Computed values

Q: What does r²SCAN+rVV10 give for the band of the bend of OH bonded to three Al (the higher in wavenumber of 2 such; 7 modes per cell) on hydroxylated alpha-Al2O3 (0001) carrying 5.1 × 10¹⁴ terminal and 5.1 × 10¹⁴ bridging OH per cm² (1.4 nm² cell) (remark: such values missed their lab check in r2SCAN+rVV10)?
A: The intensity-weighted harmonic frequency ΣI_iω_i/ΣI_i is 1081 cm^-1 and the ω_harm (D in place of H) is 779 cm^-1.

Task: estimate the PBEsol result for the band of the antisymmetric C-H stretch of CH3 bonded to N (the lower in wavenumber of 2 such; 2 modes per cell) at the reacting site after the step O-H* + SiMe2(NMe2)2 → O-SiMe(NMe2)2* + CH4 on α-cristobalite SiO2(101) with 4.9 single silanols per nm² (1.6 nm² cell) (remark: such values missed their lab check in r2SCAN+rVV10; the product may have lower forms).
Answer: intensity-weighted harmonic frequency ΣI_iω_i/ΣI_i 2921 cm^-1

Q: What does r2SCAN give for a C–Bi defect pair (C_Si–Bi_Si) in c-Si (charge -1, Cs but nearly C3v symmetry, local vibrational mode: the 2nd highest of 2)?
A: The harmonic vibrational frequency is 737 cm^-1, the harmonic frequency calculated in the 64-atom host supercell with one k-point is 701 cm^-1, the harmonic LVM frequency (defect carbon as ¹³C instead of ¹²C) is 714 cm^-1 and the harmonic vibrational frequency with silicon-30 substituted for silicon-28 at a site 1.90 Å from the defect's carbon atom is 735 cm^-1.

Task: estimate the HSE06 result for Si on Ge's site next to Sn on Ge's site in diamond-cubic Ge [Fd-3m] (at the measured lattice, charge 0, C3v symmetry, local vibrational mode: the highest of 2, 2-fold degenerate).
Answer: harmonic frequency calculated in the 64-atom host supercell with one k-point 403 cm^-1

Task: estimate the RPBE at r²SCAN's lattice result for a H–Zn defect pair (H_i–Zn_In) in bixbyite In2O3 (charge 0, C1 symmetry, local vibrational mode: the 2nd highest of 3, a bend or wag of H across its bond to O).
Answer: harmonic vibrational frequency 1121 cm^-1

Q: What does RPBE at r²SCAN's lattice give for C on O's site next to C on O's site in monoclinic ZrO2 [P21/c] (charge +2, at a 3-fold site of O, C1 symmetry, local vibrational mode: the only one, mainly a stretch of C-C) (remark: its lab check passed, but had no case like this; the structure may be metastable in r2SCAN)?
A: The harmonic vibrational frequency is 1861 cm^-1.

Q: What does r²SCAN+rVV10 give for the band of the scissor of NH2 bonded to Al and N (one mode per cell) at the reacting site after the step N2H4(g) → N2H3* + H* (at two bonded surface atoms (bare Al and bare N)) on clean AlN(10-10) (1.2 nm² cell) (remark: the product may have lower forms)?
A: The harmonic frequency is 1631 cm^-1 and the ω_harm (D in place of H) is 1192 cm^-1.

Q: What does r2SCAN give for a N–C defect pair (N_i–C_i) in 4H-SiC (4H polytype, charge +1, Cs symmetry, local vibrational mode: the 5th highest of 5, in a phonon gap) (remark: its lab check passed, but had no case like this)?
A: The harmonic vibrational frequency is 653 cm^-1, the harmonic LVM frequency (defect nitrogen as ¹⁵N instead of ¹⁴N) is 645 cm^-1 and the harmonic frequency with ³⁰Si replacing ²⁸Si at a nearby Si site is 649 cm^-1.